W₂C (ditungsten carbide) (P3̄1m), H interstitial defect (Hᵢ), another low-lying site, H displaces C and occupies its site, adjacent to 6 W (host C off the lattice sites), 0.42 Å from the nearest ideal C site / r²SCAN / q_Bader(H) -0.50 e / hydrogen atomic volume V from Bader partitioning 3.6 Å^3
interstitial H in amorphous In-Ga-Zn oxide (In:Ga:Zn = 5:1:6), charge 0, with H bonded to Zn at 1.63 Å, Zn at 1.76 Å, and 2.37 Å from the nearest O / r²SCAN (remark: a learned potential made the glass) / QB(H) -0.30 e
O vacancy with one H inside, in amorphous InGaO (cation ratio In:Ga = 3:1), total charge 0, r(H–In)₁ = 1.87 Å, r(H–In)₂ = 1.92 Å, r(H···O) = 2.31 Å to the nearest O / r²SCAN (remark: a learned potential made the glass) / QB(H) -0.42 e
amorphous indium gallium zinc oxide (In:Ga:Zn = 4:1:1 in atomic ratio) with interstitial hydrogen, charge: 0, H–In bond: 2.20 Å, nearest O to H: 2.30 Å / r²SCAN (remark: a learned potential made the glass) / QB(H) -0.10 e
Al (aluminum) (Fm3̄m), cleavage along a (111) plane decorated with H interstitials, 3.63 H atoms/nm² (1 per 4 primitive surface cells), charge-neutral supercell, cleaved between atomic layers 2.30 Å apart, H on the relaxed cleavage surface / r²SCAN / q_Bader(H) -0.98 e / shortest hydrogen-aluminum distance 1.903 angstrom / H height above the topmost host atom 0.90 angstrom
an O vacancy holding one H in amorphous Ga-Zn oxide (Ga:Zn = 5:1), charge 0, with H bonded to Ga at 1.55 Å, and 2.71 Å from the nearest O / r²SCAN (remark: a learned potential made the glass) / QB(H) -0.37 e
low-density a-InGaZnO₄ (5.53 g/cm³) with interstitial H, total charge 0, r(H–Zn)₁ = 1.79 Å, r(H–Zn)₂ = 1.82 Å, r(H···O) = 2.31 Å to the nearest O / r²SCAN (remark: a learned potential made the glass) / QB(H) -0.21 e
amorphous indium gallium zinc oxide (In:Ga:Zn = 1:3:6 in atomic ratio) with interstitial hydrogen, total charge 0, r(H–Zn)₁ = 1.76 Å, r(H–Zn)₂ = 1.80 Å, r(H···O) = 2.22 Å to the nearest O / r²SCAN (remark: a learned potential made the glass) / QB(H) -0.19 e
NbAl3 (I4/mmm), interstitial H, most stable site, H next to 1 Nb and 4 Al / r²SCAN / q_Bader(H) -1.22 e / hydrogen atomic volume V from Bader partitioning 7.5 Å^3
RuTi (Pm3̄m), H interstitial defect (Hᵢ), ground-state configuration, H adjacent to 2 Ru and 2 Ti / r²SCAN / q_Bader(H) -0.43 e / hydrogen atomic volume V from Bader partitioning 3.5 Å^3
an O vacancy holding one H in amorphous In-Ga-Zn oxide (In:Ga:Zn = 2:1:2), charge 0, with H bonded to In at 1.91 Å, In at 1.93 Å, and 2.64 Å from the nearest O / r²SCAN (remark: a learned potential made the glass) / QB(H) -0.47 e
an extra H atom in amorphous Ti35Al15N50, in one cell, at the most stable site, with nearby atoms Al 1.72, Al 1.87, Ti 2.24 Å away / r²SCAN (remark: a learned potential made the glass) / partial charge on hydrogen from Bader analysis -0.81 e / estimated partial volume per H atom -3.0 Å^3 / maximum atomic displacement in the host (occurring for Al) 0.29 angstrom
NbN (niobium nitride) (P6̄m2), migration of the H interstitial, highest saddle point for 3D diffusion, H coordinated by 1 N, host N displaced from lattice sites / r²SCAN / q_Bader(H) 0.14 e / hydrogen atomic volume V from Bader partitioning 1.8 Å^3
TiSi2 (Cmcm), H migration by the interstitial mechanism, at the highest saddle for diffusion within the (010) plane, H next to 1 Ti and 3 Si / r²SCAN / q_Bader(H) -0.62 e / hydrogen atomic volume V from Bader partitioning 4.4 Å^3
Cu (Fm-3m), cleavage through a sheet of interstitial H in the (111) plane, 18.09 H per nm² or 1 per primitive cell of the plane, neutral cell, cut between atomic planes 2.06 Å apart, with H in the crystal before cleaving / r²SCAN / q_Bader(H) -0.31 e / shortest hydrogen-copper distance 1.886 angstrom / elongation along the sheet normal 0.32 angstrom
interstitial H in amorphous In-Ga-Zn oxide (In:Ga:Zn = 2:1:3), charge 0, with H bonded to Zn at 1.71 Å, Zn at 1.78 Å, Zn at 2.05 Å, and 2.52 Å from the nearest O / r²SCAN (remark: a learned potential made the glass) / QB(H) -0.30 e
Pt (platinum) (Fm3̄m), H interstitial defect (Hᵢ), alternative low-energy site, H coordinated by 3 Pt, 1.71 Å from the nearest ideal Pt position / r²SCAN (remark: run without spin, though r2SCAN would give the crystal moments) / q_Bader(H) 0.04 e / hydrogen atomic volume V from Bader partitioning 2.1 Å^3
one additional H atom incorporated in an amorphous Cu₅₀Zr₅₀ matrix, one structural model, energetically preferred site, distances to Zr: 2.03, 2.06, 2.08, 2.09 Å / r²SCAN (remark: a learned potential made the glass) / partial charge on hydrogen from Bader analysis -0.78 e / estimated partial volume per H atom 1.6 Å^3 / change in the cell's magnetic moment on adding H -0.14 μB / maximum atomic displacement in the host (occurring for Zr) 0.06 angstrom
Ir (iridium) (Fm3̄m), H interstitial at the (111) ISF / r²SCAN / Q_Bader(H), lowest-energy fault site -0.07 e / nearest-neighbor distance of H at the most stable fault site 1.975 angstrom / QTAIM charge of H at a site remote from the fault -0.02 e / shortest bond length of H in the bulk-like region away from the fault 1.968 angstrom / V_rel (far from the fault) 2.6 Å^3
Ti2AlC (P63/mmc), H trapped at a vacancy of Al, H next to 3 Ti / r²SCAN / q_Bader(H) -0.64 e / hydrogen atomic volume V from Bader partitioning 8.3 Å^3
H_O (one H on an O site) in amorphous In-Ga-Zn oxide with In:Ga:Zn = 1:2:1, charge: 0, H–Ga bond: 1.58 Å, nearest O to H: 2.69 Å / r²SCAN (remark: a learned potential made the glass) / QB(H) -0.44 e
Ge (germanium) (P6₃/mmc), interstitial H at the I3 (T2) stacking fault on (0001), charge state +1 / r²SCAN / Bader partial charge of hydrogen at the most energetically favourable position within or adjacent to the fault -0.39 e / separation between hydrogen and its closest atom at the energetically preferred site within or adjacent to the fault 1.663 angstrom / QTAIM charge of H at a site remote from the fault -0.40 e / shortest bond length of H in the bulk-like region away from the fault 1.659 angstrom
hydrogen interstitial in a-Ga₂O₃, total charge 0, r(H–Ga)₁ = 1.77 Å, r(H–Ga)₂ = 1.94 Å, r(H···O) = 1.54 Å to the nearest O / r²SCAN (remark: a learned potential made the glass) / QB(H) -0.07 e
IrAl (Pm-3m), H trapped at a vacancy of Ir, H next to 1 Ir and 4 Al / r²SCAN (remark: the real crystal is probably full of vacancies, unlike this ideal one) / q_Bader(H) -0.42 e / hydrogen atomic volume V from Bader partitioning 5.2 Å^3